Relaxed structures from a DFT study of one Kr atom in amorphous Zr2Al2O7

They can include metastable forms, forms that only their symmetry keeps from distorting, and reference structures, such as a clean host or a free molecule. Many lattices were held, and may come from another functional. Learned potentials proposed many of the starting structures, and made any amorphous part.

A cell of the film with one added Kr (20 Al, 1 Kr, 70 O and 20 Zr atoms), relaxed in r2SCAN+rVV10:
111
Lattice="10.9056 -0.0565 -0.1702 -0.058 10.5838 0.0321 -0.1712 0.032 10.5591" pbc="T T T"
O 9.002 2.872 -0.061
Zr 4.034 7.118 0.115
O 3.614 5.029 0.224
Zr 9.958 5.456 0.199
Al 7.397 7.223 0.197
Al 2.263 9.468 0.334
O 6.141 3.752 0.44
O 5.925 6.278 0.383
O 0.655 4.033 0.543
O 4.125 9.065 0.812
O 8.984 7.143 1.048
O 9.188 0.024 1.071
Zr 6.991 10.143 1.229
Zr 10.564 2.462 1.283
O 2.348 6.899 1.27
Zr 4.957 2.026 1.55
O 7.325 1.79 1.659
Zr 2.173 4.886 1.761
Al 6.087 5.06 1.789
O 3.305 0.928 1.866
O 6.692 8.175 1.914
O 2.101 9.359 2.144
O 9.297 3.832 2.265
O 0.177 5.948 2.261
O 5.536 0.155 2.417
O 0.475 0.874 2.382
O 3.422 3.362 2.419
Al 3.891 9.806 2.523
O 4.7 5.832 2.594
O 10.437 8.784 2.837
Al 9.842 10.484 2.786
O 5.902 3.522 2.937
O 7.252 5.914 2.92
Zr 1.261 7.738 2.86
Zr 8.594 7.791 2.891
O 0.915 3.373 3.032
O 8.148 9.839 3.173
Zr 2.17 1.6 3.398
Al 5.678 7.191 3.404
Zr 7.715 2.624 3.489
O 4.321 8.356 3.606
O 9.456 1.416 3.745
O 2.357 5.704 3.741
Zr 10.47 4.659 3.77
O 3.443 0.023 4.226
O 9.535 6.577 4.25
Zr 4.249 4.371 4.258
O 7.136 7.881 4.526
O 8.516 4.107 4.643
O 6.844 1.212 4.661
O 3.371 2.524 4.79
O 1.507 7.98 4.845
O 5.598 5.995 4.956
Zr 7.655 5.825 5.139
O 0.991 0.954 5.162
Al 3.812 9.071 5.219
Zr 7.386 9.857 5.197
Al 10.308 1.617 5.293
Zr 4.901 1.291 5.424
O 10.728 3.33 5.406
Al 2.328 6.42 5.454
O 5.627 3.289 5.58
O 9.541 9.386 5.553
O 5.403 9.834 5.626
O 0.64 5.759 5.757
O 3.407 5.077 6.001
Zr 10.615 7.687 6.022
O 3.742 7.52 6.185
Al 1.77 0.404 6.629
O 9.188 1.242 6.592
O 9.186 6.208 6.674
O 2.875 9.722 6.679
O 6.969 4.842 6.934
Zr 5.021 5.966 7.067
Zr -0.132 4.529 7.22
O 7.575 9.672 7.194
Al 6.112 3.208 7.344
O 5.241 1.557 7.379
O 1.376 7.562 7.445
Al 9.418 10.045 7.373
O 2.61 1.55 7.715
O 6.691 7.162 7.694
O 0.442 0.107 7.761
Al 3.134 8.276 7.832
O 10.011 8.401 7.896
Al 8.038 5.793 8.022
O 0.256 2.753 8.133
O 9.212 4.315 8.237
O 4.969 4.255 8.271
Al 6.482 8.85 8.299
Kr 2.13 4.707 8.495
O 4.772 9.394 8.451
Zr 9.261 2.168 8.552
O 7.213 2.616 8.627
O 4.081 6.859 8.621
Zr 4.21 0.72 8.946
Al 1.228 1.343 8.893
O 9.01 0.151 8.963
Al 0.537 7.996 9.072
O 2.336 8.31 9.526
O 8.011 5.963 9.741
O -0.006 6.414 9.672
O 2.392 0.335 9.851
Al 4.552 4.049 9.923
O 7.006 8.838 10.009
O 0 1.43 10.24
O 3.948 2.436 10.2
Al 10.014 10.36 10.31
O 5.942 0.941 10.359
Al 7.1 2.465 10.446
O 0.281 9.153 10.507

A cell of the film with one added Kr (20 Al, 1 Kr, 70 O and 20 Zr atoms), relaxed in r2SCAN+rVV10:
111
Lattice="10.9056 -0.0565 -0.1702 -0.058 10.5838 0.0321 -0.1712 0.032 10.5591" pbc="T T T"
O 9.238 3.069 -0.094
Al 7.515 7.219 -0.043
Zr 4.016 7.018 0.131
O 3.352 5.058 0.162
O 5.972 6.359 0.223
Zr 9.99 5.316 0.278
Al 2.348 9.441 0.278
O 6.081 3.738 0.518
O 0.69 4.026 0.725
O 4.121 8.986 0.775
O 9.261 0.15 1.019
O 9.024 6.977 1.014
Zr 7.087 10.266 1.064
O 2.281 6.933 1.366
Zr 4.994 2.097 1.468
Zr 10.518 2.484 1.471
O 6.962 8.335 1.459
O 7.437 1.894 1.619
Al 6.018 5.155 1.584
O 3.343 0.915 1.769
Zr 2.132 4.939 1.916
O 2.095 9.416 2.098
O 5.579 0.154 2.196
O 9.232 3.837 2.349
O 3.376 3.31 2.359
O 4.552 5.812 2.373
O 0.441 0.824 2.458
O 0.208 5.92 2.484
Al 3.922 9.806 2.465
O 7.009 6.048 2.802
Zr 1.125 7.848 2.812
Zr 8.42 7.76 2.805
O 10.287 8.784 2.771
Al 9.747 10.481 2.779
O 5.804 3.451 3.02
O 8.049 9.864 3.113
O 0.852 3.323 3.177
Zr 2.192 1.532 3.338
Zr 7.657 2.673 3.476
Al 5.425 6.989 3.487
O 4.236 8.332 3.582
O 9.419 1.381 3.79
O 2.561 5.508 3.967
Zr 10.317 4.601 4.059
O 3.467 0.018 4.183
Zr 4.219 4.216 4.198
O 9.331 6.629 4.335
O 6.842 7.902 4.341
O 6.582 1.175 4.523
O 8.254 4.315 4.601
O 3.272 2.525 4.767
O 1.328 7.864 4.808
O 5.361 5.854 4.934
Zr 7.108 9.824 5.064
O 1.175 0.878 5.15
Al 10.537 1.578 5.167
Al 3.642 9.059 5.215
Zr 7.527 6.097 5.406
O 10.68 3.256 5.527
Al 2.195 6.378 5.501
O 9.133 9.07 5.559
Zr 4.723 1.353 5.655
O 0.469 5.705 5.747
O 5.314 3.365 5.82
O 5.194 9.824 5.757
Zr 10.441 7.565 5.991
O 3.588 7.467 6.136
Kr 8.072 2.348 6.395
O 9.991 0.735 6.603
O 2.816 5.1 6.631
O 2.404 9.491 6.713
Al 1.833 0.537 6.761
O 9.024 6.239 6.871
O 6.863 4.909 7.015
O 6.327 7.332 7.014
Zr 4.834 5.873 7.066
O 7.407 9.902 7.131
O 3.369 1.258 7.227
Al 9.164 9.896 7.342
Al 6.044 3.311 7.54
O 1.277 7.123 7.538
O 5.722 1.548 7.555
Zr 0.907 5.048 7.74
Al 3.081 8.214 7.832
O 10.29 8.621 7.832
O 0.978 1.466 8.02
Al 6.349 8.774 7.997
O 9.956 4.097 8.095
Al 8.312 4.957 8.106
O 4.771 4.224 8.343
O 4.657 9.302 8.339
Zr 10.049 2.055 8.377
O 4.02 6.813 8.627
O 7.389 3.314 8.746
O 9.227 0.259 8.924
Zr 4.516 0.62 8.88
O 1.865 3.639 8.866
Al 0.535 7.906 9.149
Al 1.895 1.845 9.538
Al 3.515 3.985 9.467
O 2.29 8.231 9.502
O 8.188 5.838 9.607
O 0.137 6.226 9.617
O 7.133 8.734 9.577
O 2.574 0.205 9.668
O 3.635 2.352 10.114
O 6.048 1.149 10.249
Al 10.187 10.469 10.341
O 0.268 1.539 10.38
Al 7.26 2.775 10.436
O 0.307 9.144 10.528

A cell of the film with one added Kr (20 Al, 1 Kr, 70 O and 20 Zr atoms), relaxed in r2SCAN+rVV10:
111
Lattice="10.9056 -0.0565 -0.1702 -0.058 10.5838 0.0321 -0.1712 0.032 10.5591" pbc="T T T"
O 9.099 2.383 -0.05
Zr 10.001 5.749 -0.086
Al 10.336 10.23 -0.118
Al 7.508 7.6 0.042
O 3.411 5.055 0.056
Zr 4.081 7.034 0.074
Al 2.342 9.379 0.219
O 0.522 4.242 0.439
O 6.187 3.747 0.6
O 4.092 9.077 0.748
O 8.884 6.968 1.09
O 9.077 10.312 1.07
O 2.31 6.996 1.221
Zr 6.908 10.236 1.199
Zr 10.651 2.578 1.251
Al 6.211 5.339 1.379
Zr 4.921 2.135 1.592
O 7.354 1.739 1.708
Zr 2.152 4.963 1.734
O 6.762 8.212 1.683
O 3.174 1.119 2.03
O 4.771 6.178 2.035
O 2.019 9.505 2.028
O 3.63 3.655 2.253
O 5.424 0.198 2.374
O 9.318 3.561 2.42
O 0.274 5.95 2.436
O 0.2 0.935 2.52
Al 3.794 9.888 2.512
Zr 1.124 7.853 2.717
O 1.111 3.408 2.836
Al 9.613 10.442 2.808
O 7.138 5.848 2.865
Zr 8.422 7.732 2.895
O 10.281 8.764 2.87
O 7.921 9.783 3.156
O 5.766 3.169 3.273
Al 5.493 7.113 3.406
Zr 7.694 2.508 3.549
Zr 1.912 1.424 3.602
O 4.215 8.384 3.566
O 2.682 5.627 3.74
Zr 10.51 4.505 3.874
O 9.191 1.103 4.002
Zr 4.181 4.172 4.201
O 9.418 6.467 4.243
O 3.331 -0.001 4.28
O 6.902 7.801 4.448
O 1.398 7.868 4.691
O 3.187 2.521 4.765
O 8.479 4.018 4.758
O 6.682 1.241 4.885
O 5.43 5.799 4.858
O 0.085 2.992 5.125
Zr 7.166 9.866 5.133
Zr 7.603 5.749 5.159
Al 3.681 9.053 5.215
O 0.885 0.52 5.3
Al 10.301 1.397 5.332
Al 2.325 6.428 5.282
O 9.229 9.132 5.492
Zr 4.681 1.325 5.702
O 5.218 9.835 5.721
O 0.641 5.622 5.752
Zr 10.517 7.568 5.845
O 5.303 3.364 5.932
O 3.741 7.42 6.059
O 3.056 4.997 6.243
O 9.239 0.971 6.675
O 8.874 6.524 6.682
O 2.552 9.487 6.675
Al 1.756 0.416 6.846
O 7.011 4.829 7.044
Zr 4.941 5.637 7.009
O 7.412 9.535 7.178
O 3.242 1.295 7.317
Kr 9.995 4.03 7.309
O 1.45 7.29 7.283
Al 9.149 9.796 7.283
Al 6.257 3.122 7.5
O 5.656 1.374 7.554
O 10.587 8.805 7.566
Zr 1.626 5.275 7.715
O 6.282 7.06 7.725
Al 3.126 8.123 7.71
O 0.66 1.364 7.914
Al 7.858 6.135 8.163
Al 6.314 8.745 8.246
O 4.987 4.054 8.415
O 3.571 6.354 8.426
O 4.585 9.123 8.365
Zr 9.506 1.764 8.618
O 7.56 2.586 8.591
O 2.018 3.568 8.73
Zr 4.451 0.529 8.942
Al 0.647 7.996 8.942
O 9.178 10.444 9.001
O 0.285 6.277 9.202
O 8.486 7.414 9.235
Al 1.762 1.776 9.309
O 2.379 8.199 9.418
Al 3.659 3.844 9.498
O 8.433 4.953 9.482
O 2.456 0.141 9.561
O 6.7 9.189 9.925
O 3.558 2.236 10.162
O 5.879 1.176 10.36
O 0.237 1.368 10.364
Al 7.163 2.59 10.436
O 5.991 6.446 10.473
O 0.329 8.962 10.494

A cell of the film with one added Kr (20 Al, 1 Kr, 70 O and 20 Zr atoms), relaxed in r2SCAN+rVV10:
111
Lattice="10.7148 -0.112 -0.1172 -0.1106 10.9551 0.1812 -0.1167 0.1838 10.5795" pbc="T T T"
O 4.946 0.774 0.124
O 9.432 2.386 0.066
O 8.886 7.207 0.18
O 7.814 10.563 0.209
Zr 9.875 0.267 0.419
O 1.455 7.573 0.474
O 6.835 5.361 0.6
O 9.357 4.913 0.899
Zr 3.05 0.375 1.027
O 3.667 9.046 1
O 2.948 5.231 1.186
O 0.854 3.336 1.289
Al 5.181 5.074 1.304
O 1.05 0.015 1.403
Al 8.136 6.159 1.523
O 7.534 2.944 1.626
O 4.822 6.731 1.685
Zr 5.562 8.572 1.827
O 9.575 9.405 1.972
O 3.292 2.236 2.094
Zr 9.613 3.253 2.135
Zr 2.829 7.168 2.126
O 9.766 1.161 2.287
O 7.425 7.575 2.473
Zr 2.285 3.923 2.675
O 5.164 4.226 2.827
Kr -0.034 6.697 2.826
Al 0.487 9.785 2.778
O 6.446 9.949 2.979
O 3.215 0.026 3.108
O 8.128 5.062 3.113
O 1.805 8.733 3.228
Zr 6.708 3.238 3.456
O 5.566 1.542 3.62
O 0.343 4.011 3.611
O 4.251 8.158 3.605
Zr 8.343 9.068 3.581
O 2.532 5.862 3.717
Al 3.727 1.619 3.801
Al 9.536 0.928 4.018
O 8.898 2.641 4.094
Al 3.111 9.502 4.249
O 10.469 10.193 4.206
Al 6.251 0.026 4.264
O 8.123 -0.005 4.368
O 2.617 2.95 4.442
Al 8.154 5.951 4.604
O 9.1 7.448 4.761
O 6.483 6.11 5.138
O 4.667 10.001 5.096
O 7.13 8.804 5.332
Zr 10.53 3.474 5.363
Zr 5.34 7.844 5.449
O 10.61 1.231 5.486
Al 2.409 5.982 5.511
O 3.738 1.316 5.616
O 6.826 3.405 5.594
O 9.242 5.121 5.77
O 3.874 4.842 5.935
O 2.101 9.761 5.856
Al 0.461 10.522 5.95
O 6.392 0.605 6.024
O 1.383 4.61 6.102
O 1.075 7.216 6.101
O 3.455 7.403 6.128
Al 10.086 7.364 6.25
Zr 2.932 3.063 6.584
Zr 5.716 4.826 6.664
O 9.91 9.17 6.696
Al 2.236 8.326 7.038
Zr 7.52 9.907 7.018
O 9.257 2.985 7.141
O 5.538 9.103 7.11
Zr 4.373 10.895 7.074
Zr 7.166 2.147 7.257
Al 10.268 1.443 7.436
O 8.678 0.603 7.472
O 5.158 2.93 7.465
O 1.105 2.559 7.635
Al 8.992 4.88 7.552
O 5.641 6.615 7.552
O 0.683 10.993 7.713
O 9.619 6.627 7.81
O 3.361 1.289 8.044
O 7.323 4.461 8.082
O 6.091 0.19 8.334
O 3.441 9.185 8.273
O 3.152 4.136 8.495
O 7.568 8.646 8.503
Al -0.084 9.595 8.471
O 1.107 8.29 8.57
Al 1.789 0.975 8.826
Zr 5.262 8.043 8.82
O 9.616 4.599 9.178
O 0.017 1.347 9.398
Zr 4.355 2.675 9.413
O 6.735 2.349 9.48
O 3.569 7.088 9.607
O 1.239 5.347 9.714
Zr 10.5 6.649 9.783
O 9.738 9.617 9.792
Zr 0.476 3.403 9.923
Al 3.05 5.378 9.865
Al 2.465 8.752 9.947
Al 6.419 0.652 10.001
O 2.028 10.511 10.009
O 2.363 2.144 10.168
Zr 7.784 4.023 10.239
Al 8.065 8.956 10.189
O 4.617 4.397 10.409
O 6.227 8.651 10.555

A cell of the film with one added Kr (20 Al, 1 Kr, 70 O and 20 Zr atoms), relaxed in r2SCAN+rVV10:
111
Lattice="10.7148 -0.112 -0.1172 -0.1106 10.9551 0.1812 -0.1167 0.1838 10.5795" pbc="T T T"
O 9.396 2.421 0.06
O 6.395 8.61 0.099
O 8.892 7.23 0.249
Zr 9.883 0.303 0.368
O 1.369 7.593 0.543
O 6.88 5.401 0.589
O 9.461 5.011 0.942
Zr 3.015 0.39 0.981
O 3.638 9.087 1.011
O 2.868 5.247 1.191
O 0.831 3.295 1.3
Al 5.251 5.097 1.301
O 0.913 10.903 1.529
O 7.535 3.106 1.633
Al 8.175 6.177 1.56
Kr 6.926 0.518 1.71
O 4.798 6.728 1.708
Zr 5.505 8.524 1.881
O 9.43 9.463 1.92
O 3.274 2.258 2.138
Zr 9.602 3.324 2.149
Zr 2.724 7.164 2.126
O 9.8 1.21 2.262
O 7.425 7.551 2.527
Zr 2.212 3.948 2.662
Al 0.371 9.737 2.709
O 5.164 4.285 2.843
O 8.117 5.086 3.14
O 1.627 8.658 3.221
O 3.038 10.959 3.26
Zr 6.686 3.319 3.506
O 0.264 4.287 3.553
O 4.061 8.171 3.57
O 6.24 9.467 3.562
O 2.429 5.867 3.684
Zr 8.367 9.005 3.681
Al 3.595 1.598 3.832
O 5.486 1.607 3.751
Al 9.506 0.928 3.989
O 8.931 2.662 4.093
Al 2.971 9.482 4.224
O 10.39 10.174 4.167
O 8.021 0.048 4.255
Al 6.168 0.089 4.42
O 2.27 2.834 4.46
Al 8.232 5.965 4.627
O 9.33 7.386 4.568
O 4.537 10.061 5.14
Zr 5.456 8.041 5.208
O 6.571 6.219 5.287
Zr -0.014 3.574 5.389
O 10.597 1.191 5.455
Al 2.487 5.975 5.478
O 3.681 1.347 5.63
O 6.859 3.535 5.572
O 7.448 8.707 5.558
O 3.916 4.76 5.784
O 9.379 5.205 5.769
O 2.066 9.708 5.834
Al 0.426 10.473 5.923
O 1.447 4.636 6.149
O 1.201 7.175 6.104
O 3.638 7.335 6.09
O 6.355 0.602 6.152
Al 10.187 7.263 6.184
Zr 2.96 3.073 6.586
O 10.014 9.089 6.661
Zr 5.658 4.981 6.751
Al 2.345 8.257 7.014
O 5.558 8.948 7.002
O 9.364 3.04 7.062
Zr 4.307 10.833 7.092
Zr 7.259 2.314 7.15
Zr 7.504 9.875 7.175
O 8.648 0.675 7.395
Al 10.283 1.441 7.379
O 5.193 3.002 7.436
Al 9.086 4.899 7.527
O 1.143 2.537 7.622
O 0.687 10.99 7.687
O 9.699 6.635 7.811
O 3.396 1.32 8.04
O 7.405 4.423 8.018
O 5.587 6.398 8.097
O 3.459 9.182 8.211
Al 0.024 9.521 8.417
O 3.194 4.21 8.467
O 1.218 8.239 8.569
O 7.531 8.507 8.562
O 5.815 10.695 8.585
Al 1.79 1.007 8.784
Zr 5.299 8.136 8.882
O 9.597 4.619 9.201
O 0.002 1.365 9.368
O 6.72 2.293 9.371
Zr 4.369 2.726 9.382
O 1.236 5.354 9.713
O 3.541 7.18 9.723
O 9.852 9.444 9.739
Al 6.383 0.57 9.837
Zr 10.476 6.687 9.834
Zr 0.476 3.431 9.921
Al 3.053 5.435 9.873
Al 2.45 8.746 9.964
O 2.039 10.524 9.96
O 2.337 2.181 10.147
Zr 7.793 4.037 10.208
Al 8.134 8.95 10.183
O 7.876 10.786 10.293
O 4.743 0.972 10.532
O 4.602 4.416 10.454

A cell of the film with one added Kr (20 Al, 1 Kr, 70 O and 20 Zr atoms), relaxed in r2SCAN+rVV10:
111
Lattice="10.7148 -0.112 -0.1172 -0.1106 10.9551 0.1812 -0.1167 0.1838 10.5795" pbc="T T T"
O 9.397 2.338 -0.003
O 4.947 0.811 0.072
O 6.337 8.335 0.072
Zr 0.088 6.292 0.24
O 7.795 10.527 0.26
Zr 9.889 0.23 0.389
O 8.948 7.22 0.42
O 1.482 7.79 0.45
O 6.839 5.358 0.551
Zr 3.06 0.419 0.974
O 9.347 4.864 1.001
O 3.655 9.096 1.002
O 0.746 3.035 1.328
Al 5.268 5.056 1.308
O 4.392 6.552 1.512
O 7.513 2.956 1.604
Al 8.089 6.099 1.607
O 0.954 10.923 1.565
Zr 5.416 8.405 1.85
O 0.973 5.895 1.942
O 3.285 2.31 2.009
O 9.607 9.332 2.058
Zr 9.545 3.119 2.163
Zr 2.536 7.248 2.197
O 9.719 1.05 2.285
O 7.229 7.426 2.526
Zr 2.068 3.899 2.652
O 5.237 4.266 2.833
Al 0.48 9.838 2.843
O 6.364 9.847 2.891
O 3.285 0.027 3.037
O 8.123 5.023 3.129
O 1.772 8.761 3.347
O 5.615 1.533 3.497
Zr 6.734 3.24 3.5
Zr 8.236 8.963 3.486
O 0.229 4.006 3.585
O 2.753 5.692 3.563
Al 3.761 1.651 3.669
O 4.221 8.067 3.65
Al 9.559 0.858 4.062
O 8.838 2.559 4.067
Al 6.303 0.033 4.161
Al 3.227 9.543 4.233
O 2.443 2.786 4.314
O -0.109 10.423 4.4
O 8.015 10.846 4.43
O 9.212 7.375 4.524
Al 8.237 5.89 4.623
O 4.816 9.991 5.007
O 6.566 6.08 5.196
Al 2.814 5.737 5.286
Zr 10.559 3.45 5.359
O 7.235 8.685 5.369
O 3.946 1.434 5.485
O 10.498 1.367 5.521
Zr 5.42 7.81 5.483
O 6.898 3.413 5.625
O 4.119 4.617 5.682
O 9.264 4.958 5.721
O 1.578 4.593 5.831
O 2.486 9.969 5.915
O 6.484 0.612 5.97
Al 0.619 10.129 5.968
O 3.288 7.275 6.071
O 0.776 8.274 6.053
Al 9.823 7.652 6.185
Zr 3.003 2.995 6.452
Zr 5.8 4.804 6.726
O 9.577 9.331 6.832
Al 2.328 8.46 7.036
Zr 4.439 10.929 6.961
O 5.562 9.109 7.055
Zr 7.536 9.927 7.058
Zr 7.243 2.143 7.269
O 9.31 3.027 7.276
Al 10.29 1.427 7.368
O 8.673 0.638 7.55
O 5.263 2.868 7.468
O 5.526 6.651 7.474
O 9.159 6.72 7.465
O 1.163 2.595 7.568
Al 9.014 4.968 7.567
O 0.664 10.966 7.629
O 3.393 1.32 7.924
Kr 1.103 6.012 7.898
O 7.365 4.48 8.158
O 6.109 0.197 8.32
O 3.411 4.238 8.256
O 3.594 9.257 8.305
O 1.269 8.574 8.536
Al -0.14 9.592 8.502
O 7.465 8.694 8.608
Al 1.823 0.997 8.716
Zr 5.314 8.104 8.819
O 9.774 4.741 9.237
O 0.081 1.318 9.36
Zr 4.401 2.662 9.364
O 6.73 2.368 9.516
O 3.579 7.106 9.516
Al 3.217 5.386 9.598
O 9.709 9.638 9.846
Zr 0.503 3.324 9.935
Al 2.506 8.869 9.896
Al 6.438 0.645 10.001
O 2.409 2.212 10.041
O 2.132 10.629 9.979
Zr 7.859 4.002 10.22
O 1.649 5.043 10.335
Al 8.069 8.898 10.272
O 4.398 4.395 10.541

A cell of the film with one added Kr (20 Al, 1 Kr, 70 O and 20 Zr atoms), relaxed in r2SCAN+rVV10:
111
Lattice="10.7148 -0.112 -0.1172 -0.1106 10.9551 0.1812 -0.1167 0.1838 10.5795" pbc="T T T"
O 9.417 2.385 0.043
O 4.91 0.767 0.077
O 8.823 7.265 0.214
O 7.696 10.57 0.349
Zr 9.837 0.247 0.428
O 6.872 5.34 0.626
O 1.365 7.447 0.773
O 9.484 5.021 0.945
Zr 3.031 0.346 0.981
O 3.6 9.032 1.04
O 3.135 5.103 1.248
O 0.829 3.128 1.309
Al 5.168 5.044 1.325
O 7.572 2.98 1.61
Al 8.149 6.165 1.563
O 0.925 10.888 1.585
O 4.883 6.72 1.693
Zr 5.563 8.58 1.857
O 3.356 2.245 2.012
O 9.599 9.314 2.002
Zr 9.622 3.249 2.129
Zr 2.867 7.14 2.114
O 9.757 1.131 2.289
O 7.424 7.552 2.516
Zr 2.209 3.839 2.62
Al 0.514 9.677 2.781
O 5.241 4.242 2.881
O 3.31 0.02 3.029
O 6.528 9.926 2.974
O 8.194 5.058 3.107
O 1.837 8.671 3.318
O 5.661 1.534 3.506
Zr 6.764 3.243 3.472
O 0.286 4.143 3.546
O 2.443 5.794 3.572
O 4.333 8.143 3.574
Zr 8.374 9.047 3.589
Al 3.809 1.631 3.685
Al 9.599 0.867 4.023
O 8.954 2.605 4.088
Al 6.345 0.054 4.212
Al 3.234 9.511 4.17
O 10.525 10.165 4.215
O 2.48 2.774 4.348
O 8.058 10.926 4.546
Al 8.27 5.935 4.596
O 9.231 7.423 4.71
O 4.806 10.024 4.992
O 6.608 6.126 5.209
Zr 10.552 3.428 5.299
Al 2.693 5.779 5.267
Zr 5.403 7.854 5.444
O 7.177 8.761 5.416
O 10.629 1.178 5.493
O 4.003 1.508 5.508
O 6.865 3.404 5.593
O 9.28 5.022 5.737
O 3.267 7.448 5.739
O 1.499 4.557 5.841
O 4.004 4.728 5.788
O 2.467 10.108 5.815
Al 0.624 10.388 5.921
O 6.428 0.635 5.999
O 0.722 8.512 6.28
Al 9.85 7.663 6.366
Zr 2.958 3.009 6.517
Zr 5.798 4.833 6.677
Al 2.389 8.555 6.797
Zr 4.39 10.983 6.931
O 9.373 9.25 6.997
O 9.28 2.982 7.144
O 5.359 9.109 7.095
Zr 7.422 9.923 7.128
Zr 7.194 2.155 7.26
Al 10.254 1.4 7.38
O 5.336 6.639 7.449
O 8.614 0.654 7.523
O 1.095 2.544 7.539
O 5.164 2.953 7.477
Al 9.025 4.872 7.526
Kr 1.742 6.275 7.678
O 0.637 10.871 7.697
O 9.563 6.603 7.753
O 3.31 1.263 7.924
O 7.337 4.506 8.082
O 6.051 0.188 8.324
O 3.247 9.025 8.282
Al 10.44 9.481 8.431
O 3.117 4.095 8.519
O 7.309 8.561 8.565
Al 1.77 0.915 8.778
Zr 5.124 8.042 8.844
O 0.722 8.288 9.093
O 9.629 4.604 9.179
O 0.018 1.309 9.358
Zr 4.346 2.654 9.389
O 6.743 2.352 9.473
O 3.508 7.055 9.802
O 9.478 9.789 9.803
Zr 0.459 3.343 9.919
Al 6.391 0.657 9.998
O 1.241 5.234 10.035
Al 3.07 5.293 9.98
Zr 10.42 6.575 9.992
Al 2.292 8.692 10.037
O 2.042 10.493 10.001
O 2.352 2.105 10.104
Zr 7.775 4.015 10.242
Al 7.914 8.971 10.216
O 4.713 4.359 10.37
O 6.096 8.667 10.567

A cell of the film (20 Al, 70 O and 20 Zr atoms), relaxed in r2SCAN+rVV10:
110
Lattice="10.7148 -0.112 -0.1172 -0.1106 10.9551 0.1812 -0.1167 0.1838 10.5795" pbc="T T T"
O 4.94 0.75 0.095
O 9.431 2.373 0.054
O 8.841 7.269 0.228
O 7.816 10.586 0.25
Zr 9.9 0.263 0.438
O 6.871 5.369 0.593
O 1.382 7.503 0.589
O 9.519 5.063 0.939
Zr 3.044 0.359 0.998
O 3.598 9.024 1.045
O 2.933 5.198 1.171
O 0.849 3.25 1.252
Al 5.202 5.074 1.29
Al 8.162 6.188 1.538
O 7.566 2.994 1.601
O 0.957 10.916 1.604
O 4.792 6.718 1.677
Zr 5.527 8.557 1.867
O 9.608 9.391 2.048
O 3.299 2.229 2.069
Zr 9.632 3.288 2.11
Zr 2.781 7.143 2.134
O 9.837 1.181 2.316
O 7.383 7.566 2.5
Zr 2.234 3.894 2.612
O 5.207 4.242 2.818
Al 0.509 9.775 2.848
O 6.455 9.953 2.966
O 8.169 5.093 3.08
O 1.778 8.676 3.317
O 3.139 10.96 3.264
Zr 6.736 3.247 3.46
O 0.301 4.225 3.528
O 5.591 1.563 3.574
Zr 8.326 9.078 3.575
O 2.46 5.83 3.661
O 4.24 8.09 3.666
Al 3.725 1.628 3.758
O 8.893 2.707 4.031
Al 9.617 0.963 4.066
Al 6.298 0.064 4.235
Al 3.175 9.497 4.245
O 8.167 0.019 4.336
O 2.495 2.915 4.413
O -0.147 10.359 4.432
Al 8.157 6.013 4.54
O 9.184 7.46 4.628
O 4.77 9.999 5.031
O 6.497 6.116 5.139
Zr 10.511 3.611 5.27
Al 2.632 5.781 5.403
O 7.16 8.754 5.373
O 10.61 1.537 5.45
Zr 5.351 7.835 5.495
O 3.833 1.381 5.558
O 6.868 3.413 5.594
O 3.974 4.673 5.788
O 9.212 5.265 5.806
O 2.433 9.835 5.944
O 6.413 0.608 6.004
Al 0.586 9.902 5.966
O 1.387 4.748 6.122
O 0.81 8.048 6.123
O 3.308 7.244 6.159
Al 9.891 7.387 6.301
Zr 2.933 2.997 6.56
Zr 5.754 4.806 6.677
O 9.579 9.145 6.859
Zr 4.363 10.885 6.995
O 9.303 3.063 7.135
Al 2.301 8.327 7.144
O 5.489 9.093 7.11
Zr 7.513 9.909 7.061
Zr 7.193 2.138 7.247
Al 10.309 1.438 7.276
O 8.685 0.653 7.415
O 5.184 2.9 7.46
O 5.558 6.624 7.504
Al 9.001 4.875 7.579
O 0.636 10.877 7.58
O 1.155 2.521 7.693
O 9.641 6.597 7.885
O 3.358 1.252 7.988
O 7.315 4.479 8.096
O 6.12 0.184 8.313
O 3.213 4.144 8.43
O 3.469 9.152 8.353
Al -0.148 9.56 8.51
O 7.455 8.625 8.56
O 1.109 8.289 8.671
Al 1.774 0.937 8.77
Zr 5.245 8.044 8.852
O 9.577 4.577 9.23
O 0.008 1.279 9.353
Zr 4.36 2.658 9.389
O 6.734 2.346 9.484
O 3.543 7.064 9.645
O 1.234 5.281 9.696
Al 3.04 5.346 9.85
O 9.69 9.637 9.833
Zr 0.462 3.341 9.86
Zr 10.441 6.552 9.925
Al 6.419 0.633 9.991
Al 2.417 8.721 10.001
O 2.008 10.496 9.994
O 2.376 2.119 10.127
Zr 7.768 3.996 10.238
Al 8.017 8.986 10.217
O 4.63 4.377 10.403
O 6.163 8.718 10.599
